Simulation summary

According to r2SCAN meta-GGA, the (110) face of HfGe [Cmcm] (slab thickness = 10.4 Å) has a mean nearest-neighbour (NN) spacing of 2.666 Å, a slab thickness between the outermost nuclei of 8.857 Å and a shortest interatomic distance of 2.635 Å.